Simulation summary

Task: estimate the r2SCAN result for V on Pd's site in amorphous Pd80Si20 (mean over sites) (remark: not checked against measurements; a learned potential made the glass; some hops differ from the host atom's; sites were chosen for an easy hop of the host's atom).
Answer: binding energy with an adjacent palladium vacancy, positive when binding is favorable -0.09 eV